Formula	Space group	Case	expt.	Method	Remark	Result
Dy₂Pd₂Cd	P4/mbm	-	-	PBEsol+SOC	-	total magnetic moment per atom 1.85 μ_B/atom
BaCoNiP₂(100) surface	I4̄m2	7.6 Å thick layer	-	PBEsol	-	specific surface energy 1.00 J/m2
CoIn₂(010) surface	Fddd	9.4 Å thick layer	-	HSE06	-	total magnetic moment per atom 0.50 μ_B/atom
Ga4AlP4As	I-4m2	neutral Al-on-As antisite, 50-atom cell, from the pure elements	-	PBEsol	-	E_form 2.87 eV
BaPdS2	Cmcm	-	-	AM05	-	average volume per atom 25.3 A^3/atom
Mg₃Zn₂Sn	P4/mmm	neutral zinc-on-tin antisite defect (Zn_{Sn}), vs. pure elements, 54 atoms/cell	-	PET-MAD-S 1.6 (machine-learned potential)	-	E_form 0.15 eV
Ba₂LaAg₆(101̄0) surface	P6/mmm	7.2 Å thick layer	-	r2SCAN	doubtful	average DOS within approximately ±0.2 eV of the Fermi level 0.661 states/eV per atom
SrN₆(010) surface	Fddd	5.7 Å thick layer	-	TPSS	-	valence band maximum below the vacuum level 5.82 eV
Ni₉Zn₂Sb	P4/mmm	neutral nickel-site vacancy (V_{Ni}) (site 2 of 4), vs. pure elements, 48 atoms/cell	-	PBEsol	-	E_form 1.45 eV
TaMoSe3Te	Pmm2	neutral Mo vacancy (next to 4 Se and 2 Te), 24-atom cell, from the pure elements	-	OFR2	doubtful: it includes the strain energy of another functional's geometry	E_form 2.67 eV
HCrO2	Cc	neutral Cr vacancy, 32-atom cell	HCrO2 (phase not stated): optical gap 3.0 eV (n-type inner layer of passive film on Cr, pH 8.5 buffer, photocurrent spectroscopy)	MS-PBEl	doubtful: the moment doesn't fit the electron count, so bands are partly filled on this k-mesh	calculated max. energy gap near E_F 1.239 eV; calculated energy of the lowest unoccupied state relative to the highest occupied state 0.000 eV
Ca6LaTe8	I4/mmm	neutral Te interstitial, 30-atom cell	-	PBEsol	doubtful: a missing or small moment may come from starting with too little spin, or none	average DOS within approximately ±0.4 eV of the Fermi level 0.204 states/eV per atom